First-principles data

α-cristobalite SiO2(101) with 4.9 single silanols per nm², band of the bend of OH bonded to Si (mixed with the motion of the slab's own bonds; Si-O stretch of OH bonded to Si; 2 modes per cell) at the reacting site before the step O-H* + Ru(EtCp)(dmpd) → O-Ru(EtCp)* + Hdmpd (dmpd = 2,4-dimethylpentadienyl), 1.6 nm² cell; r2SCAN+rVV10; contribution of the assigned motion to the band: 54 %